DFT results

PET-OMat-S (machine-learned potential) run on Pd2Ni2GeSi3 (Pm, No. 6) finished: K_0 = 142 GPa
DFT-PBE run on MoTaCN(11-20) (P3m1, No. 156), t_film = 5.9 Å (remark: doubtful) finished: N(E_F) = 0.381 states/eV per atom
DFT-PBEsol run on MoSi2-type AlAu2(001), t_film = 8.8 Å finished: mean density of states in a window of roughly ±0.2 eV centred on E_F = 0.312 states/eV per atom
DFT (r2SCAN) run on fcc NiH(110), t_film = 3.9 Å finished: z_max − z_min of the slab's atomic positions = 2.398 angstrom, shortest interatomic distance = 1.767 angstrom
DFT-PBEsol run on Ag3NaGe2S6 (P1, No. 1) finished: electron effective mass = 0.19 mₑ
PET-OMAD-S (machine-learned potential) run on AlGaIn4As2P4 (Cm, No. 8) finished: formation energy per atom = -0.26 eV/atom
DFT-PBE run on Al2CS (P3m1, No. 156) finished: electron effective mass = 0.39 mₑ
PBE0 run on yttrium magnesium selenide (Y2MgSe4) (Fd-3m, No. 227) finished: calculated energy gap = 2.92 eV